DFT results

compound; space group; case; theory; remark; result
BaAgO4; P-1; -; PBEsol; "doubtful: it relaxed to a cell whose proportions differ from the given one's by over 8%; without LO-TO splitting"; highest-frequency Γ mode without LO–TO splitting 1200 cm-1
Ag2SnPbBr6; Cm; -; r2SCAN; -; "distance from bromine to the closest atom in its first coordination shell 2.638 Å; longest Br–X distance (X = first-shell neighbor) 3.357 Å"
NaAg3HfS4; P-43m; under +2.25% shear between [001] and [110]; PBEsol; -; static k value 7.1
Ca2NiPd; Fm-3m; -; PBEsol; -; V/N 20.0 Å^3/atom
SrTiSb; I4/mmm; cell parameters taken from SrScSb; HSE06; -; lowest optical-branch frequency at the BZ center (negative for an imaginary mode) 67.64 cm-1
TlSrSCl; R3m; -; PBEsol; -; enthalpy of formation -1.59 eV per atom
MoO3-II; P21/m; +4.5% biaxial strain in the (001) plane, other dimensions held; r2SCAN+rVV10; -; "mean NN distance 1.767 Å; distance from oxygen to the closest atom in its first coordination shell 1.672 Å; longest O–X distance (X = first-shell neighbor) 2.003 Å"
Bi7SbSe12; Pm; -; PET-OMat-S+D3(BJ) (machine-learned potential); -; enthalpy of formation -0.37 eV per atom
BaZnGe; P63/mmc; +2.4% biaxial strain in the (0001) plane, other dimensions held; HSEsol; -; lowest optical-branch frequency at the BZ center (negative for an imaginary mode) 63.94 cm-1
sodium aurate (NaAuO2); Cmcm; -; HSE06; -; "lattice parameter a 3.696 Å; b-axis length 11.25 Å; cell length c 5.865 Å; D_calc 6.860 g/cm³; mean NN distance 2.086 Å"
Hf4PtS6Se4; P3m1; -; BEEF-vdW; -; electron effective mass m* 0.61 mₑ
In6P3SbAs2; C2/m; -; r2SCAN; -; enthalpy of formation -0.10 eV per atom